Simulation summary

## N dangling bond (backed by three Si) near the interface of Si3N4 on Si(111), 5.2 Å into the amorphous Si3N4 from interface 1, total charge 0, reaction: N• + H2 → N-H + H
r2SCAN+rVV10 results
remark: one path at one site in one model; not checked against measurements
reverse barrier: 0.20 eV

## gas-phase unimolecular decomposition of the HfHF cation to HfF + H⁺
ωB97M-V//ωB97X-D3(BJ) results
remark: not checked against measurements
dissociation energy at 0 K: 8.88 eV

## a-Si3N4 surface bearing 4.3 NH2 groups and 4.3 NH groups per nm², dicarbonyl(cyclopentadienyl)(ethyl)ruthenium adsorbed, 1.16 nm² cell
HSE06-D3(BJ)//r2SCAN+rVV10 results
remark: not checked against measurements; one patch of a glass that a learned potential made; the slab has a lower form
molecular adsorption energy (negative if bound): -0.91 eV

## gas-phase dissociation SbCl2(SMe)⁻ → SbCl2⁻ + SMe
ωB97M-V//ωB97X-D3(BJ) results
remark: not checked against measurements; a ground state's spin is unsure
dissociation energy at 0 K: 2.31 eV